Simulation summary

Calculations on Ge₃Si₃N₈ (Pm, #6) with GGA-PBE yield a hole mass (harmonic mean over directions) of 1.228 m_e.
With GGA-PBE, we obtain for Hf₄Sr₂PbBaO₁₂ (I4/mmm, #139) ((001) biaxial strain, ε_∥ = +1%, ε_⊥ = 0) (remark: doubtful) a hole mass (harmonic mean over directions) of 1.449 m_e.
With r²SCAN, we obtain for BaTiO2S (P4/mmm) a hole mass (harmonic mean over directions) of 0.620 m_e.
With GGA-PBE, we obtain for GeSi3 (Pmn21) a hole mass (harmonic mean over directions) of 0.189 m_e.
With r2SCAN+D3(BJ), we obtain for Mg₂RbAsSe (I4̄m2, #119) (cell parameters taken from RbCd₂AsSe) (remark: doubtful) a hole mass (harmonic mean over directions) of 1.093 m_e.
With AM05, we obtain for K2Te (Fm-3m) (+6.75% shear strain between [001] and [110]) (remark: doubtful) a hole mass (harmonic mean over directions) of 2.362 m_e.
With LDA, we obtain for ScSb₃Se₄Te₂ (R3m, #160) (uniaxial ε_[0001] = +2%, ε_⊥ = 0) (remark: doubtful: the gap is so narrow that the bands may be inverted) a hole mass (harmonic mean over directions) of 0.144 m_e.
Calculations on the barium hafnium zirconium sulfide Ba₄Hf₃ZrS₁₂ (P1̄, #2) (uniaxial ε_[001] = -3%, ε_⊥ = 0) with GGA-PBEsol yield a hole mass (harmonic mean over directions) of 0.335 m_e, an energy relative to the unstrained cell of 11.24 meV/atom and a uniaxial stress, positive in tension of -5.086 GPa.
With LDA, we obtain for Ba2ZrSnO6 (P4/mmm) (-1.2% biaxial strain in the (001) plane) a hole mass (harmonic mean over directions) of 1.341 m_e, an energy relative to the unstrained cell of 4.882 meV/atom and a mean in-plane stress, positive in tension of -4.722 GPa.
With LDA+U, we obtain for the lithium zinc oxide Li₆ZnO₄ (P4₂/nmc, #137) a hole mass (harmonic mean over directions) of 1.718 m_e.
Calculations on K2ClBr (R-3m) with r²SCAN (remark: doubtful) yield a hole mass (harmonic mean over directions) of 1.823 m_e.
With PBEsol+D3(BJ), we obtain for AsI₃ (arsenic(III) iodide) (R3̄, #148) (ε_[11̄00] = +1.6%, uniaxial) (remark: doubtful) a hole mass (harmonic mean over directions) of 1.196 m_e.